Calculated properties

bare MgO(100), reaction MgCl2* + THF(g) → MgCl2(THF)* at a top Mg atom (originally bonded to 5 O), 1.41 nm² cell; r2SCAN+rVV10 (remark: not checked against measurements; a state may be metastable); ΔE_uptake of the ligand: -1.19 eV
the reaction SiH3SiHSiH3* → SiH3SiH* + SiH3* on Si-terminated Mo5Si3(110); optB88-vdW//rev-vdW-DF2 (remark: the same calculation in rev-vdW-DF2 missed its lab check); forward activation barrier from the adsorbed reactant: 0.37 eV
the gas-phase insertion Si(CH3)4 + SiCl2 → CH3Si(CH3)2SiCl2CH3; CCSD(T)//ωB97X-D3(BJ); 298 K reaction enthalpy: -152.9 kJ mol⁻¹
monoclinic hafnium(IV) oxide (P2_1/c), Rh at the Hf position, charge +1, spin 1, about C1 symmetry, nucleus: O with 1 Rh at 1.84 Å and 2 Hf at 2.31 to 2.33 Å, 1.84 Å from the atom with the most spin; hybrid DFT (HSE06); ¹⁷O principal hyperfine coupling constant (smallest in magnitude): -10.1 MHz; oxygen-17 hyperfine interaction tensor eigenvalue with the middle absolute value: 18.5 MHz; principal component of A(¹⁷O) with the largest absolute value: -62.8 MHz; core contribution to the ¹⁷O Fermi contact term: 31.1 MHz
bare W(110) slab, C atom (bonded to 3 H and N; C-N 1.44 Å; one of 4 alike) of intact adsorbed Sn(NMe2)4, at a coverage of 0.88/nm²; r2SCAN ΔSCF on r2SCAN+rVV10 geometries (remark: not checked against measurements; at best metastable, as a reacted form is lower); vacuum-referenced C 1s binding-energy shift (using the adsorbate-free surface work function) relative to C bonded to 3 H and N in gaseous Sn(NMe2)4: -1.01 eV; initial-state ΔBE of C 1s (reference: C bonded to 3 H and N in Sn(NMe2)4 vapor, work function of the adsorbate-free surface added): 0.89 eV; final-state (screening) part of the C 1s shift (relative to C bonded to 3 H and N in gaseous Sn(NMe2)4, after adding the adsorbate-free surface's work function): -1.90 eV
the aqueous cleavage of the Si-H bond of Si(SiH3)(OH)2-H (a cluster model of silicon) by HF with H3O⁺, 3 further explicit waters, etchant at 1 mol/L, its parts already together, associative path; r2SCAN-D4/SMD//B3LYP-D4 (remark: this method missed its lab check; the change with temperature is unreliable); log10(k_Eyring/s⁻¹) per bond at 80 °C with 1 mol/L pre-associated etchant: 4.1
amorphous indium zinc oxide with an atomic In:Zn ratio of 5:1, O atom (bonded to 4 In; 3.48 Å from the defect) at interstitial H (charge -1; as a hydroxyl; nearest metals In at 2.6 Å, In at 2.8 Å, In at 2.8 Å, In at 2.8 Å and In at 2.8 Å); DFT (r2SCAN) (remark: not checked against measurements; a learned potential made the glass; it may ionize in a larger cell; metals trap two of the electrons, and in HSE06 such forms are almost never as stable as charge +1; includes a lasting rearrangement of the glass; without the cell's charged background, about 0.2 eV higher per unit of positive charge; with the core hole its sign may differ); O 1s binding energy shift without final-state effects, relative to the O average in the defect-free film: 0.38 eV; O 1s binding energy shift without final-state effects, relative to the same atom in the absence of the defect: 0.09 eV
a-In–Ga–Zn–O with cation ratio In:Ga:Zn = 1:4:1, In atom (bonded to 4 O; to 5 O without the defect; 3.95 Å from the defect) at an O vacancy holding two H (charge +2; as one H on metal and a hydroxyl; the missing O was bonded to 3 Ga; nearest metals Ga at 1.5 Å, Zn at 2.9 Å, Ga at 3.0 Å, Ga at 3.0 Å and Ga at 3.0 Å); HSE06 on r2SCAN geometries (remark: such values missed their lab check, which had only other elements; a learned potential made the glass; includes a lasting rearrangement of the glass); indium-115 quadrupolar coupling C_Q: 392 MHz